[PET-OMAD-S (machine-learned potential)] ZrSi2CGe2 (space group P3m1) (remark: without LO-TO splitting): top zone-centre optical mode = 724 cm⁻¹
[r2SCAN] ZnMgSe2 (space group R-3m), +2% uniaxial strain along [0001] (remark: without LO-TO splitting): top zone-centre optical mode = 270 cm⁻¹
[PBE+D3] K4HI3 (space group P4/mmm) (remark: without LO-TO splitting): top zone-centre optical mode = 472 cm⁻¹
[MACE-MPA-0+D3(BJ) (machine-learned potential)] NaRbO8Br2 (space group R3m) (remark: without LO-TO splitting): top zone-centre optical mode = 855 cm⁻¹